DFT results

We ran MACE-MPA-0 (machine-learned potential) on Mg3STe2 [I-4m2] (remark: without LO-TO splitting) and found that its ω_max(Γ) is 294 cm-1.